DFT results

r²SCAN+rVV10 run on Ru(0001)-(2×2) with 0.25 ML of O in hcp sites, surface Ru atom (bonded to 9 Ru, and to O of the adsorbate; 1.2 Å below the adsorbate-free surface's top heavy atom) beside intact adsorbed SiMe3(OH), coverage 0.99 per nm² finished: smallest bonded Ru–Ru distance = 2.57 Å, upper end of the Ru–Ru bond-length range = 2.72 Å, ruthenium–oxygen bond distance to the adsorbate = 2.22 Å
rev-vdW-DF2 on r²SCAN+rVV10 geometries run on a-Si2N2O, reaction Si-N + CH3OH → Si-OCH3 + H-N of one molecule with one Si-N bond, at one 1.75 Å bond picked as typical, with the attacked Si bonded to 1 O and 3 N, and the leaving N to 3 Si at angles of 87° and 134° to the bond (remark: barely checked against measurements; a learned potential made the glass; other bonds change too; probably about 0.2 eV too low, to judge by coupled cluster on molecules; the attacked bond doesn't fully break) finished: relative TS energy ΔETS (w.r.t. the gas-phase reactant and guest-free glass) = 2.77 eV